amorphous multicomponent oxide with In, Ga and Zn cations in a mole ratio of 1:3:6, O atom (bonded to 2 Ga and 1 Zn at 1.84 to 2.04 Å), quenched structure 6, no defects; HSE06 on r2SCAN geometries (remark: such values missed their lab check; a learned potential made the glass); nuclear quadrupole coupling constant C_Q of ¹⁷O: 4.87 MHz
Ga-Zn-O in the amorphous phase (Ga:Zn at. ratio 1:5), Zn atom (bonded to 4 O at 1.95 to 2.03 Å), quenched structure 7, no defects; DFT (r2SCAN) (remark: such values missed their lab check; a learned potential made the glass); ⁶⁷Zn quadrupole coupling C_Q (eQV_zz/h): 11.4 MHz; quadrupole asymmetry parameter η: 0.66
the reaction Ir(acac)(CO)* → Ir(CO)* + acac* on Ir(100), acac: acetylacetonate; rev-vdW-DF2 (remark: this method puts whole depositions too far uphill); energy change of the surface reaction, each species adsorbed on its own: -0.05 eV
AlN (aluminum nitride), Ti–Mg complex (Ti_Al–Mg_Al), charge -1, spin 1/2, about Cs symmetry, nucleus: Mg with 4 N at 2.01 to 2.07 Å, part of the defect, 3.0 Å from the atom with the most spin; DD-PBE0 on HSE06 geometries; magnesium-25 quadrupole coupling constant eQV_zz/h: 6.00 MHz; ∫(ρ↑ − ρ↓) dV over the atom's Voronoi cell: 0.003 electrons
hydroxylated monoclinic HfO2(001) surface (7.6 bridging OH/nm²), surface Hf atom (bonded to 6 O, and to O of the adsorbate; 1.1 Å below the adsorbate-free surface's top heavy atom) beside intact adsorbed iPrOH, θ = 0.95 nm⁻²; r2SCAN+rVV10; smallest bonded Hf–O distance: 1.98 angstrom; d_max(Hf–O): 2.25 angstrom; d(Hf–O_ads): 2.34 angstrom
Au at the Σ13 (510)[001] symmetric tilt grain boundary in bcc Mo, solute concentration at the boundary of 1 atom/0.76 nm²; DFT (r2SCAN) (remark: this method missed its lab check); impurity segregation energy from substitutional solution in bulk molybdenum, energetically most favourable site (negative if bound): -1.32 eV
RuAl [Pm-3m], randomly placed Ti atoms on Al sites, 2.8 per 100 lattice sites, or 6% of the Al sites; DFT-PBEsol; density ρ: 8.09 g/cm^3; volumetric strain with respect to the ideal crystal with an equal number of sites (error bar of at least 0.5 percentage points): 0.5 %
gas-phase abstraction Co(EtCp)2 + CH3 → Co(cyclo[C(CH2CH2)CHCHCHCH])(EtCp) + CH4; r2SCAN-D4//ωB97X-D3(BJ) (remark: the same calculation in ωB97M-V missed its lab check on transition metals' reaction enthalpies; a species has a lower, rearranged form); molar reaction enthalpy ΔrH at T = 298 K: -19.4 kJ/mol
α-alumina, Al self-interstitial (Al_i), N↑ − N↓ equivalent to 1 μB at q = 0 and 0 μB at q = -1, higher-lying local minimum at q = -1; DFT (r2SCAN) (remark: this method missed its lab check); acceptor level (−1/0) above Ev: 6.79 eV; acceptor level (−1/0) below Ec: 0.36 eV
Cl on O's site in amorphous InGaZnO4 of low density (4.75 g/cm³), at an O site originally bonded to Zn at 2.06 Å, In at 2.07 Å, In at 2.09 Å; hybrid DFT (HSE06) (remark: a learned potential made the glass; not checked against measurements; one site in one model; one of its charges may have a lower form; the ion has left its site, so it's more like an interstitial near a neutral vacancy; includes a lasting rearrangement of the glass); transition level (−1/+1) below Ec: 0.08 eV
PF3 adsorbed on Si-terminated PtSi(011) (b < a < c) precovered with 10.1 Si nm⁻², 1.58 nm² of surface per periodic cell; rev-vdW-DF2; q_Bader(ads): -0.09 e; adsorbate-induced work function change: 0.30 eV; highest harmonic wavenumber of the adsorbate: 796 cm-1
interstitial H near the interface of amorphous Al2O3 on SnO(001), 0.0 Å into the SnO from interface 1, bonded to 1 O at charge +1, bonded to 1 Sn at charge -1, Fermi level at the VBM of SnO, against H2 molecules; r2SCAN+rVV10 (remark: one site in one model; its depth differs with its charge; not checked against measurements); formation energy (q = +1): -1.07 eV